DFT results

r²SCAN predicts that the (011) facet of orthorhombic TiCrAs2 (Pmma) has an electron work function of 4.9 eV.

r²SCAN gives the (110) facet of tetragonal Zr5AlSn2 (I4/mcm) an electron work function of 4.2 eV.